First-principles data

Calculations on Ni1 O3 Zr1 (space group R3̄) (ε_biax = +0.5% in the (101̄0) plane) with r2SCAN+rVV10 yield a V/N of 11 A^3/atom.